DFT results

Formula  System  Method  Remark  Molecular adsorption energy, E(surface + molecule) − E(surface) − E(molecule) [eV]
clean, unfunctionalized surface of amorphous HfO2  tricarbonyl(2,3-dimethylbutadiene)ruthenium adsorbed, 1.19 nm² surface unit cell  HSE06-D3(BJ)//r2SCAN+rVV10  not checked against measurements; one patch of a glass that a learned potential made  -1.36